{"formula": "amorphous InGaZnO4 (cooled at 270 K/ps)", "case": "Zn atom (bonded to 4 O; 3.69 Å from the defect) at an O vacancy (charge 0; the missing O was bonded to 2 In, 1 Ga and 1 Zn; nearest metals Ga at 1.5 Å, Zn at 2.2 Å, In at 2.3 Å, In at 2.8 Å and Ga at 3.3 Å)", "xc": "HSE06 on r²SCAN geometries", "remark": "such values missed their lab check; a learned potential made the glass", "⁶⁷Zn quadrupolar coupling constant C_Q [MHz]": 24.6}